Calculated properties

Ni8PtPdCo2 [C2/m]
functional: GGA-PBEsol
mixing enthalpy with respect to Cmmm CoPdNi4 and Cmmm CoPtNi4: -2.286 meV atom⁻¹
Hill-averaged Poisson ratio: 0.295
longitudinal sound velocity vl (polycrystalline): 5.873 km s⁻¹
polycrystalline shear wave velocity: 3.168 km s⁻¹
ΘD (elastic): 470.2 K